DFT results

We ran HSE on BiFeSiO5 (C2/c) and found that its theoretical minimum direct energy gap is 3.57 eV, its theoretical SOC-corrected band gap is 3.55 eV, its density ρ is 6.50 g/cm^3 and its ΔE vs. competing phases is 65 meV atom⁻¹.

We ran HSE on Tc2ZnSi3 (Amm2) and found that its theoretical minimum direct energy gap is 1.31 eV.

When GeTeS$_4$ (#1) is calculated with r2SCAN+rVV10, the theoretical minimum direct energy gap is 1.71 eV.

We ran HSE on Ba$_4$Mn$_2$TaSbO$_{11}$F (#36) and found that its theoretical minimum direct energy gap is 1.36 eV.

We ran HSE on K$_6$BeSi$_8$ (#205) and found that its theoretical minimum direct energy gap is 2.31 eV.

We ran r²SCAN on Hg2ZnF6 (Cmce) and found that its theoretical minimum direct energy gap is 2.04 eV.

When CuNb$_2$Br$_2$F$_{12}$ (#2) is calculated with HSE, the theoretical minimum direct energy gap is 2.88 eV.

We ran HSE on Mg$_3$MnO$_4$ (#166) and found that its theoretical minimum direct energy gap is 4.28 eV.

We ran r2SCAN+U on Mn1 O4 W1 (I41md, No. 109) and found that its theoretical minimum direct energy gap is 1.83 eV.

We ran r²SCAN on CaO5UZn (No. 2) and found that its theoretical minimum direct energy gap is 1.92 eV.

When MgCd$_2$ZnTe$_4$ (#82) is calculated with HSEsol, the theoretical minimum direct energy gap is 2.07 eV, the density ρ is 5.32 g/cm^3 and the ΔE vs. competing phases is 7 meV atom⁻¹.

When Ga$_2$IrO$_6$ (#149) is calculated with HSE, the theoretical minimum direct energy gap is 1.09 eV.